Computed values

| crystal | space group | case | theory | remark | result |
|---|---|---|---|---|---|
| HfV2WO10 | P4 | neutral O vacancy (next to 1 V), 28-atom cell, from the pure elements | vdW-DF-cx | doubtful: it includes the strain energy of another functional's geometry | defect formation energy 4.04 eV |
| Cs₃F₂Cl | P3̄m1 | (101̄0) slab, 15.2 Å thick film | PBEsol+D3(BJ) | - | electron affinity 0.73 eV |
| TaLi₆KO₆ | R3̄m | neutral Ta vacancy, simulation box of 56 atoms | DFT-r2SCAN | - | mean outward shift of the defect site's first shell of neighbours 0.245 Å; largest shift of a host atom 0.345 Å |
| Zr3SnN | Cmcm | (100) surface, 3.4 Å film | DFT (LDA) | - | density of states within about 0.2 eV of the Fermi level 0.934 states/eV per atom |